a two-atom system of uncharged Ca and Sr in free space (lowest-energy state found, with respect to the isolated atoms) was studied in scalar-relativistic CCSD(T) (remark: not checked against measurements), where its pair potential V(r) at r = 0.9 Å equals 215.3 eV, its pair potential V(r) at r = 1 Å equals 144.0 eV, its pair potential V(r) at r = 1.1 Å equals 99.90 eV, its pair potential V(r) at r = 1.2 Å equals 70.39 eV, its pair potential V(r) at r = 1.3 Å equals 50.38 eV and its pair potential V(r) at r = 1.4 Å equals 36.54 eV.
a two-atom system of uncharged Hg and Pb in free space (lowest-energy state found, with respect to the isolated atoms) was studied in scalar-relativistic LDA (remark: not checked against measurements; lacks spin-orbit coupling, which matters here), where its pair potential V(r) at r = 2 Å equals 4.322 eV, its pair potential V(r) at r = 2.2 Å equals 0.978 eV, its pair potential V(r) at r = 2.4 Å equals -0.350 eV, its pair potential V(r) at r = 2.6 Å equals -0.791 eV and its pair potential V(r) at r = 2.8 Å equals -0.849 eV.
a two-atom system of uncharged V and I in free space (lowest-energy state found, with respect to the isolated atoms) was studied in scalar-relativistic MP2 (remark: not checked against measurements), where its pair potential V(r) at r = 0.4 Å equals 3719.3 eV, its pair potential V(r) at r = 0.45 Å equals 2704.4 eV, its pair potential V(r) at r = 0.5 Å equals 1990.9 eV, its pair potential V(r) at r = 0.6 Å equals 1089.5 eV, its pair potential V(r) at r = 0.7 Å equals 639.7 eV and its pair potential V(r) at r = 0.8 Å equals 402.9 eV.
a two-atom system of uncharged Fe and Kr in free space (lowest-energy state found, with respect to the isolated atoms) was studied in scalar-relativistic CCSD(T) (remark: not checked against measurements), where its pair potential V(r) at r = 1.4 Å equals 21.42 eV, its pair potential V(r) at r = 1.6 Å equals 9.973 eV, its pair potential V(r) at r = 1.8 Å equals 4.930 eV, its pair potential V(r) at r = 2.6 Å equals 0.634 eV, its pair potential V(r) at r = 2.8 Å equals 0.418 eV and its pair potential V(r) at r = 3 Å equals 0.255 eV.
Within scalar-relativistic r2SCAN, a two-atom system of uncharged Zn and Au in free space (lowest-energy state found, with respect to the isolated atoms) (remark: not checked against measurements) is found to have a pair potential V(r) at r = 0.35 Å of 8248.3 eV, a pair potential V(r) at r = 0.4 Å of 5627.5 eV, a pair potential V(r) at r = 0.45 Å of 3971.0 eV, a pair potential V(r) at r = 0.5 Å of 2855.0 eV, a pair potential V(r) at r = 0.6 Å of 1499.6 eV and a pair potential V(r) at r = 0.7 Å of 827.1 eV.
a two-atom system of uncharged K and Br in free space (lowest-energy state found, with respect to the isolated atoms) was studied in scalar-relativistic ωB97M-V (remark: not checked against measurements), where its pair potential V(r) at r = 0.2 Å equals 12080.4 eV, its pair potential V(r) at r = 0.25 Å equals 7376.0 eV, its pair potential V(r) at r = 0.3 Å equals 4802.6 eV, its pair potential V(r) at r = 0.35 Å equals 3313.0 eV, its pair potential V(r) at r = 0.4 Å equals 2389.3 eV and its pair potential V(r) at r = 0.45 Å equals 1728.0 eV.
an isolated pair of neutral K and Os atoms (lowest electronic state found, relative to the separate atoms) was studied in scalar-relativistic r2SCAN (remark: not checked against measurements; lacks spin-orbit coupling, which matters here), where its pair potential V(r) at r = 1.6 Å equals 8.915 eV, its pair potential V(r) at r = 1.8 Å equals 3.333 eV, its pair potential V(r) at r = 2 Å equals 1.157 eV, its pair potential V(r) at r = 2.2 Å equals -0.190 eV and its pair potential V(r) at r = 2.4 Å equals -0.959 eV.
Within scalar-relativistic CCSD(T), a two-atom system of uncharged Pd and Te in free space (lowest-energy state found, with respect to the isolated atoms) (remark: not checked against measurements) is found to have a pair potential V(r) at r = 1 Å of 270.1 eV, a pair potential V(r) at r = 1.1 Å of 174.2 eV, a pair potential V(r) at r = 1.2 Å of 110.9 eV, a pair potential V(r) at r = 1.3 Å of 70.36 eV, a pair potential V(r) at r = 1.4 Å of 43.96 eV and a pair potential V(r) at r = 1.5 Å of 26.90 eV.
a two-atom system of uncharged Mo and Ta in free space (lowest-energy state found, with respect to the isolated atoms) was studied in scalar-relativistic LDA (remark: not checked against measurements; lacks spin-orbit coupling, which matters here), where its pair potential V(r) at r = 1.8 Å equals -4.692 eV and its pair potential V(r) at r = 2 Å equals -6.200 eV.
Within scalar-relativistic CCSD(T), a two-atom system of uncharged Sb and Hf in free space (lowest-energy state found, with respect to the isolated atoms) (remark: not checked against measurements; lacks spin-orbit coupling, which matters here) is found to have a pair potential V(r) at r = 1.1 Å of 184.7 eV, a pair potential V(r) at r = 1.2 Å of 122.1 eV, a pair potential V(r) at r = 1.3 Å of 81.15 eV, a pair potential V(r) at r = 1.4 Å of 54.03 eV, a pair potential V(r) at r = 1.5 Å of 35.86 eV and a pair potential V(r) at r = 1.6 Å of 23.78 eV.
Within scalar-relativistic MP2, a two-atom system of uncharged Cl and Nb in free space (lowest-energy state found, with respect to the isolated atoms) (remark: not checked against measurements; less sure, as one determinant describes the pair poorly) is found to have a pair potential V(r) at r = 1.6 Å of 4.970 eV and a pair potential V(r) at r = 1.8 Å of -1.101 eV.
an isolated pair of neutral Be and B atoms (lowest electronic state found, relative to the separate atoms) was studied in scalar-relativistic PBE0 (remark: not checked against measurements), where its pair potential V(r) at r = 0.25 Å equals 383.9 eV, its pair potential V(r) at r = 0.3 Å equals 261.3 eV, its pair potential V(r) at r = 0.35 Å equals 183.3 eV, its pair potential V(r) at r = 0.4 Å equals 132.3 eV, its pair potential V(r) at r = 0.45 Å equals 98.17 eV and its pair potential V(r) at r = 0.5 Å equals 74.89 eV.
Within scalar-relativistic Hartree-Fock, a two-atom system of uncharged Ru and Pt in free space (lowest-energy state found, with respect to the isolated atoms) (remark: not checked against measurements; lacks spin-orbit coupling, which matters here) is found to have a pair potential V(r) at r = 1.8 Å of 6.463 eV, a pair potential V(r) at r = 2 Å of 2.105 eV and a pair potential V(r) at r = 2.2 Å of 0.451 eV.
a two-atom system of uncharged Ti and Hf in free space (lowest-energy state found, with respect to the isolated atoms) was studied in scalar-relativistic Hartree-Fock (remark: not checked against measurements), where its pair potential V(r) at r = 0.7 Å equals 626.6 eV, its pair potential V(r) at r = 0.8 Å equals 368.1 eV and its pair potential V(r) at r = 0.9 Å equals 221.9 eV.
a two-atom system of uncharged Mg and Xe in free space (lowest-energy state found, with respect to the isolated atoms) was studied in scalar-relativistic CCSD(T) (remark: not checked against measurements), where its pair potential V(r) at r = 1.8 Å equals 9.409 eV, its pair potential V(r) at r = 2 Å equals 5.183 eV, its pair potential V(r) at r = 2.2 Å equals 2.973 eV, its pair potential V(r) at r = 2.4 Å equals 1.788 eV, its pair potential V(r) at r = 2.6 Å equals 1.116 eV and its pair potential V(r) at r = 2.8 Å equals 0.710 eV.
a two-atom system of uncharged P and Cr in free space (lowest-energy state found, with respect to the isolated atoms) was studied in scalar-relativistic ωB97M-V (remark: not checked against measurements), where its pair potential V(r) at r = 1.8 Å equals -0.766 eV and its pair potential V(r) at r = 2 Å equals -1.846 eV.